DFT results

mariinskite (BeCr2O4) | r2SCAN+U | conduction-band effective mass: 3.80 m_0
Rb4NaPu3O12 (rubidium sodium plutonium oxide) [No. 229] | r²SCAN | conduction-band effective mass: 2.50 m_0
TlHgCrF6 (thallium mercury chromium fluoride) [No. 149] | r2SCAN+U | conduction-band effective mass: 1.10 m_0
As1 Cl1 Si1 [No. 160] | r2SCAN+rVV10 | conduction-band effective mass: 0.33 m_0